Computed values

DFT (r2SCAN) predicts that Cu2HfTeSe2 (C2/m) has a single-crystal elastic constant C46 of 0.7 GPa.
DFT (r2SCAN) predicts that Y2Ga6Al (P-3m1) has a ΔH_f of -0.51 eV per atom.
hybrid DFT (HSE06) predicts that Th3AmO8 (R-3m) has a calculated band gap of 2.22 eV.
r2SCAN+rVV10 gives the 237Np Mössbauer spectrum of Cs2NpSe3 (C2/m) an isomer shift at Np nuclei (NpAl2 standard) of 3 mm/s.
DFT (r2SCAN) predicts that the 119Sn Mössbauer spectrum of Pd4Ag3Sn (I4/mmm) has a δ_IS (Sn, rel. to CaSnO3 or SnO2) of 1.58 mm/s, a Sn quadrupole splitting of -0.24 mm/s, a V_zz(Sn) of 2.91 ×10²¹ V/m² and an EFG asymmetry parameter η at the Sn site of 0.00.
DFT (r2SCAN) gives Hf3AuC2 (P6_3/mmc) a single-crystal elastic constant C11 of 353 GPa, a single-crystal elastic constant C12 of 104 GPa, a single-crystal elastic constant C13 of 112 GPa, a single-crystal elastic constant C33 of 289 GPa and a single-crystal elastic constant C44 of 51.8 GPa.
DFT (r2SCAN) gives ZrMnZn11 (C2/m) an average Bader volume per Zr atom of 16.6 Å³, an average Bader volume per Mn atom of 12.8 Å³ and an average Bader volume per Zn atom of 14.7 Å³.
r2SCAN shifted to the HSE06 gap predicts that MgMn2Se3 (Immm) has a calculated E_onset − E_g of 0.51 eV, a direct absorption onset at α = 10 μm⁻¹ of 3.16 eV, a direct-transition absorption coefficient α(589 nm) of 0.00 per μm and an ideal solar conversion efficiency of a 0.5 micron thick PV cell without phonon-assisted absorption of 6.7 %.
DFT (r2SCAN) predicts that BaPtIn4 (Pmma) has a CIE L* of 83, an a* coordinate in CIELAB color space of -1, a CIE b* of 0.00 and a metric chroma C*_ab of 1.
DFT (r2SCAN) predicts that CsBiMo2O8 (P-3) has a 5p-projected electron count per Cs site in the occupied bands of 6.0, a mean energy of the filled cesium 5p states measured from the valence band edge of -5.94 eV, a 6s-projected electron count per Bi site in the occupied bands of 1.8, a mean energy of the filled bismuth 6s states measured from the valence band edge of -7.27 eV, a 6p-projected electron count per Bi site in the occupied bands of 1.1 and a mean energy of the filled bismuth 6p states measured from the valence band edge of -4.14 eV.
DFT (r2SCAN) gives LaAg7Al5 (Imm2) a 3p-projected electron count per Al site in the occupied bands of 2.5 and a DOS-weighted average of E − E_F over occupied Al 3p states of -3.62 eV.
r2SCAN+rVV10 predicts that spinel Yb2MnSe4 has a ΔH_f of -1.58 eV per atom.
r2SCAN+rVV10 gives Hg2Ga2IBr (Pmc2_1) a mean energy of the filled iodine 5p states measured from the valence band edge of -3.44 eV, a 4p-projected electron count per Br site in the occupied bands of 5.3 and a mean energy of the filled bromine 4p states measured from the valence band edge of -3.60 eV.
DFT (r2SCAN) predicts that MnNbPdSe4 (Cm) has a maximum sphere-projected spin moment of 4.15 Bohr magnetons.
DFT (r2SCAN) gives LiCa2Fe2N3 (C2/c) an average Bader volume per Li atom of 3.3 Å³, an average Bader volume per Ca atom of 13.1 Å³, an average Bader volume per Fe atom of 15.5 Å³ and an average Bader volume per N atom of 16.2 Å³.
r2SCAN+rVV10 predicts that NaScSn2F8 (P-1) has an average Bader volume per Na atom of 8.5 Å³, an average Bader volume per Sc atom of 8.2 Å³, an average Bader volume per Sn atom of 24.0 Å³ and an average Bader volume per F atom of 15.9 Å³.